crystal & symmetry & case & functional & result \\
\hline
B1 lead(II) sulfide & - & B incorporated on the S sublattice & r2SCAN+rVV10 & net atomic charge of B from Bader analysis, defect charge state +3 1.14 e; net atomic charge of B from Bader analysis, defect charge state -3 -1.08 e \\
ordered In$_{0.25}$Al$_{0.75}$P & P$\bar{4}$3m, #215 & B incorporated on the In sublattice, an ordered alloy & r²SCAN & net atomic charge of B from Bader analysis, defect charge state 0 0.55 e \\